Calculated properties

| formula | space group | functional | volume per atom [Å^3/atom] |
|---|---|---|---|
| Fe₆AuGa | R-3m, No. 166 | DFT-r2SCAN | 13.0 |
| CuPdF4 | Cc | r2SCANh | 12.6 |